A neutral Se vacancy (site 1 of 6) in Hf4SSe6Te (space group P3m1) (36-atom cell, from the pure elements) was studied in optB88-vdW (remark: doubtful: it includes the strain energy of another functional's geometry), where its formation enthalpy equals 3.69 eV. CoNi2Ga (space group P4/mmm, tetragonal) was studied in GGA-PBEsol, where its net magnetic moment μ equals 0.46 μB/atom. Within HSE06 hybrid DFT, LaIr2B2C (space group I4/mmm, tetragonal) is found to have a calculated bandgap energy of 0.00 eV. Sc2SnO2 (space group I4/mmm, tetragonal) was studied in HSE06 hybrid DFT (remark: doubtful: it includes the strain energy of another functional's geometry), where its formation energy from the elements equals -2.61 eV/atom. Within HSE06 hybrid DFT, a Hg_Al center in double perovskite strontium aluminum tantalate (1 of 4 replaced) (remark: doubtful) is found to have a calculated max. energy gap near EF of 3.684 eV, a total magnetic moment per cell of 0.250 Bohr magnetons and a largest single-site spin moment (m_max) of 0.057 Bohr magnetons. Within SOGGA11, SrCa3Pt2Pd (space group R3m, rhombohedral) is found to have a V/N of 26.8 Å³/atom. Within SCAN+rVV10, a neutral V_U center in Li2UN2 (space group P-3m1, trigonal) (calculated in a cell of 30 atoms) is found to have a density of states N(E) averaged over approximately EF ± 0.4 eV of 0.562 states/eV per atom, a spin polarization ratio near the Fermi energy of 84.01 %, a total magnetic moment per cell of 6 Bohr magnetons and a largest single-site spin moment (m_max) of 1.851 Bohr magnetons. Within GGA-PBEsol, the LiLuSTe(11-20) surface (space group P3m1, trigonal) (12.2 Å thick film) is found to have an ionization potential (IP) of 5.08 eV.